Calculated properties

Compound	Symmetry	Case	Functional	Remark	Result
TaAl2	P6422	-	hybrid DFT (HSE06)	-	calculated band gap 0.00 eV
monoclinic Cr5Te8	C2/m	-	DFT (r2SCAN)	-	energy of formation -0.45 eV/atom
Ta4Nb3	P6/mmm	-	PBEsol+DMFT	-	largest lasting moment of a d shell in the paramagnet 0.036 μB; largest instantaneous moment of a d shell 1.721 μB; mass enhancement of the quasiparticles 1.030
CaWMnP2	I-4m2	uniaxially strained by +2% along [100]	DFT (PBEsol)	-	net moment 0.46 μB/atom
CoMn2NbO6	P1	-	DFT (PBEsol)	-	volume 10.4 Å³/atom
InGaAs2	P3m1	in the InGaSb2 lattice	DFT (PBEsol)	without LO-TO splitting	top optical phonon 178 cm-1
Mo2Co3Al	P63/mmc	-	DFT (PBEsol)	-	energy of formation -0.17 eV/atom
TiPdSi	P63mc	-	DFT (r2SCAN)	-	volume 15.2 Å³/atom